Calculated properties

formula & space group & system & theory & remark & result \\
\hline
pristine tantalum (110) substrate & - & C atom (in C4F2; bonded to C, and to 4 Ta of the surface) of reacted hexafluorobutadiene (split into 4 × F (on Ta) and C4F2 (on Ta)), coverage 0.81 × 10¹⁴ cm⁻² & r2SCAN+rVV10 & other products may be lower & C-C bond distance 1.39 Å; closest C–Ta contact distance to the surface 2.07 Å; longest C–Ta bond length to the surface 2.63 Å; z − z(top heavy atom of the adsorbate-free surface) 1.3 Å \\
2H-WS2 & P63/mmc & C on S's site next to C on S's site, 2H polytype, at the measured lattice, charge -1, D3h symmetry & HSE06 & - & length of the defect's C-C bond 1.729 Å \\